Simulation summary

* AgHg2InS4 (Cm), neutral Ag vacancy, in the silver-rich limit: r2SCAN+rVV10 formation energy 1.02 eV
* MgZr6N (P-1), neutral N vacancy, in the nitrogen-rich limit: r2SCAN formation energy 4.16 eV
* Mg3CdSe4 (I-42m), neutral Cd vacancy, Cd-rich: r2SCAN+rVV10 formation energy 4.45 eV
* K2Pd2Sb (R-3m), neutral Sb vacancy, in the antimony-rich limit: r2SCAN formation energy 3.15 eV
* Ba3Al3N5 (P-1), neutral Al vacancy, Al-rich: r2SCAN formation energy 6.06 eV
* HgCd4Te5 (I-4), neutral Cd vacancy, Cd-rich: r2SCAN+rVV10 formation energy 2.57 eV
* BaAg2O2 (I4_1/amd), neutral O vacancy, in the oxygen-rich limit: HSE06 formation energy 2.58 eV
* Ba2Ag5Zn5 (Amm2), neutral Zn vacancy, Zn-rich: r2SCAN+rVV10 formation energy 0.94 eV